DFT results

We ran r2SCAN+rVV10 on the etch step *Ga + *OH + HF(g) + NH3(g) → *Ga-F + H2O(g) + NH3(g) (HF turning OH into H2O, with NH3 as the proton's relay) on GaN(10-10), with one OH on each top Ga and one H on each top N (0.99 nm² cell) and found that its zero-point correction to the co-adsorption energy of both molecules before reaction is 0.17 eV and its zero-point correction to the reaction energy (from the separated reactants to the separated products) is 0.00 eV.